Sc-doped polar orthorhombic Hf0.75Zr0.25O2 (Pca2₁) with Sc on 12.5% of cation sites and charge-compensating vacancies on 3.12% of O sites (cell and ions relaxed to zero stress, single Hf21Zr7Sc4O62 SQS cell, single-domain state, 1 along the long axis, 3 along P measured from the fluorite phase) was studied in DFT (PBEsol) (remark: not checked against measurements; functionals disagree widely), where its piezoelectric tensor component d33 equals -0.9 pm/V and its clamped-film piezoelectric coefficient d33,f along c equals -1.45 pm/V.
lanthanum- and yttrium-doped Pca2_1 Hf0.5Zr0.5O2 with the two dopants on 6.25% and 6.25% of the cation sites respectively and 3.12% of the O sites vacant for charge compensation (cell and ions relaxed to zero stress, single Hf14Zr14La2Y2O62 SQS cell, single-domain state, 1 along the long axis, 3 along P measured from the fluorite phase) was studied in HSE06 hybrid DFT (remark: not checked against measurements), where its piezoelectric tensor component d33 equals -0.9 pm/V, its piezoelectric tensor component d31 equals -1.4 pm/V, its piezoelectric tensor component d32 equals -1.7 pm/V, its piezoelectric tensor component d15 equals 1.1 pm/V, its piezoelectric tensor component d24 equals 8.2 pm/V and its clamped-film piezoelectric coefficient d33,f along c equals -1.85 pm/V.
Within r2SCAN+rVV10, Tm-doped polar orthorhombic ZrO2 (Pca2₁) with Tm on 6.25% of cation sites and charge-compensating vacancies on 1.56% of O sites (cell and ions relaxed to zero stress, single Zr30Tm2O63 SQS cell, single-domain state, 1 along the long axis, 3 along P measured from the fluorite phase) (remark: not checked against measurements) is found to have a piezoelectric tensor component d33 of -2.4 pm/V, a piezoelectric tensor component d31 of -1.3 pm/V, a piezoelectric tensor component d32 of -3.4 pm/V, a piezoelectric tensor component d15 of -2.2 pm/V, a piezoelectric tensor component d24 of 8.7 pm/V and a clamped-film piezoelectric coefficient d33,f along c of -3.97 pm/V.
polar orthorhombic (Pca21) HfO2 with Y on 3.12% of the cation sites and V on 3.12% of the cation sites (stress-free, one quasi-random Hf30YVO64 cell, single domain, axis 1 the long one and 3 along the polarization as counted from fluorite) was studied in DFT-LDA (remark: not checked against measurements), where its piezoelectric tensor component d33 equals -4.6 pm/V, its piezoelectric tensor component d31 equals -9.8 pm/V, its piezoelectric tensor component d32 equals -3.4 pm/V, its piezoelectric tensor component d15 equals -8.3 pm/V, its piezoelectric tensor component d24 equals 3.8 pm/V and its clamped-film piezoelectric coefficient d33,f along c equals -7.28 pm/V.
Within r2SCAN meta-GGA, polar orthorhombic (Pca21) HfO2 with Ba on 6.25% of the cation sites and Nb on 12.5% of the cation sites (stress-free, one quasi-random Hf26Nb4Ba2O64 cell, single domain, axis 1 the long one and 3 along the polarization as counted from fluorite) (remark: not checked against measurements) is found to have a piezoelectric tensor component d33 of -1.4 pm/V, a piezoelectric tensor component d31 of -8.8 pm/V, a piezoelectric tensor component d32 of -3.8 pm/V, a piezoelectric tensor component d15 of -7.0 pm/V, a piezoelectric tensor component d24 of 5.7 pm/V and a clamped-film piezoelectric coefficient d33,f along c of -4.66 pm/V.
(Ca, Nb)-codoped w-GaN with Ca on 25% and Nb on 12.5% of cation sites (zero stress, one Ga30Ca12Nb6N48 special quasirandom structure (SQS), single-domain) was studied in r2SCAN meta-GGA (remark: the same calculation in r2SCAN+rVV10 missed its lab check; functionals disagree widely), where its piezoelectric tensor component d33 equals 3.3 pm/V and its clamped-film piezoelectric coefficient d33,f along c equals -0.50 pm/V.
Within HSE06 hybrid DFT, wurtzite GaN with Li on 16.7% of the cation sites and Ta on 16.7% of the cation sites (stress-free, one quasi-random Ga32Li8Ta8N48 cell, single domain) (remark: the same calculation in r2SCAN+rVV10 missed its lab check; functionals disagree widely) is found to have a piezoelectric tensor component d33 of 6.9 pm/V and a clamped-film piezoelectric coefficient d33,f along c of 4.62 pm/V.
Ce-doped Pca21 ZrO2, 12.5% of cation sites, with (100)-layered dopants occupying adjacent cation planes in sequence (stress-free Zr28Ce4O64 cell, monodomain, 1 = long axis, 3 = polarization direction with fluorite as the nonpolar reference) was studied in DFT-LDA (remark: not checked against measurements), where its piezoelectric tensor component d33 equals -5.9 pm/V, its piezoelectric tensor component d31 equals 0.4 pm/V, its piezoelectric tensor component d32 equals -3.6 pm/V, its piezoelectric tensor component d15 equals -1.4 pm/V, its piezoelectric tensor component d24 equals 9.6 pm/V and its clamped-film piezoelectric coefficient d33,f along c equals -7.03 pm/V.